DFT results

bond scission of adsorbed CHCHO that gives CHCO* and H* on rhodium (100); rev-vdW-DF2; stretched C-H bond length in the TS geometry (bond breaking) 1.44 Å; imaginary frequency of the transition state (magnitude, rigid slab) 555 cm^-1; net adsorbate charge at the transition state from Bader analysis -0.53 e; ZPE difference between transition state and initial state -0.17 eV
CH₃CH₂CH(a) → CH₃CH₂C(a) + H(a) on Ti₅Si₃(0001)-Si/Ti; rev-vdW-DF2 (remark: the program warned about an electronic state); stretched C-H bond length in the TS geometry (bond breaking) 1.56 Å; imaginary frequency of the transition state (magnitude, rigid slab) 925 cm^-1; net adsorbate charge at the transition state from Bader analysis -1.32 e; ZPE difference between transition state and initial state -0.12 eV
the reaction Ti(C6H6)2* → Ti(cyclo[CCHCHCHCHCH])(C6H6)* + H* on Si-terminated C54-TiSi2(111) precovered with 8.8 Si per nm², 1.82 nm² cell; rev-vdW-DF2 (remark: the search may have missed a lower arrangement of the layer); stretched C-H bond length in the TS geometry (bond breaking) 1.53 Å; imaginary frequency of the transition state (magnitude, rigid slab) 952 cm^-1; net adsorbate charge at the transition state from Bader analysis -0.17 e; ZPE difference between transition state and initial state -0.20 eV